Calculated properties

When HF-mediated Ti–O bond scission in the TiO2 model cluster TiF3-OTi(OH)3 in water (3 additional explicit waters, etchant concentration 1 mol L⁻¹, via initial coordination of the entering ligand to the metal, not the lowest route located) is calculated with ωB97M-V/C-PCM//B3LYP-D4 (remark: this method missed its lab check; the metal has fewer neighbors than in many solids, so may react far more easily than its film; the metal may hold too few waters; ωB97M-V's barriers on metals are below measured ones; forms with a further bridge, which can be much lower, were left out), the activation free energy at 25 °C (largest rise from the reactants or any earlier minimum) is 53.9 kJ/mol. We ran HSE06 on r²SCAN geometries on a Zn atom (bonded to 4 O at 1.98 to 2.01 Å) in non-crystalline Ga-Zn oxide of metal composition Ga:Zn = 1:2 (non-defective cell, melt-quench realization 2) (remark: such values missed their lab check; a learned potential made the glass) and found that its zinc-67 quadrupolar coupling C_Q is -16.0 MHz. We ran r²SCAN on HSE06 geometries on a C-on-N substitution (C_N) in beta-Si3N4 (space group P63/m, hexagonal) (charge 0, spin 1/2, on the N site with 3 Si at a mean 1.73 Å, about C3h symmetry, nucleus: N with 3 Si at 1.73 to 1.74 Å, 2.88 Å from the atom with the most spin, mean of 6 alike) and found that its e²Qq/h (¹⁴N) is -2.22 MHz and its Voronoi atomic spin population ρ is 0.013 electrons. We ran r²SCAN with half a core hole on an O atom (neighbours In at 2.13 Å (which has 6 O), In at 2.15 Å (6 O), In at 2.16 Å (6 O), Zn at 2.28 Å (3 O); 3.62 Å from the defect) at an O vacancy (charge 0; the missing O was bonded to 1 In and 3 Zn; nearest metals Zn at 1.7 Å, Zn at 1.9 Å, In at 2.2 Å, Zn at 2.4 Å and Zn at 3.1 Å) in non-crystalline In-Zn oxide of metal composition In:Zn = 1:3 (remark: such values missed their lab check; a learned potential made the glass; it may ionize in a larger cell) and found that its O K-edge absorption onset shift relative to the same atom without the defect is -0.53 eV and its shift of the intensity-weighted mean energy of the O K-edge absorption vs. the same atom with the defect absent is -0.22 eV.